At the HISS level, the (110) CaNiIn₄ surface [No. 63] (4.2 Å thick layer) (remark: doubtful: it includes the strain energy of another functional's geometry) shows a surface energy of 0.93 J m-2.
According to DFT-PBEsol, the (001) Pd₄Al surface [No. 198] (13.2 Å thick layer) has a work function of 4.76 eV.
According to DFT-r2SCAN, a neutral Sn vacancy (4-fold site) in Rh3Sn7 [Im-3m] (40-atom cell) has a density of electronic states g(E) within roughly 0.4 eV on either side of the Fermi level of 0.347 states/eV per atom.
At the DFT-PBEsol level, L10 CoNi [No. 123] shows a unit-cell edge length a of 2.424 Å, a cell parameter along the c axis of 3.534 Å, a crystal density of 9.404 g/cc, an average distance from each atom to its closest neighbor of 2.424 Å and a shortest interatomic distance of 2.424 Å.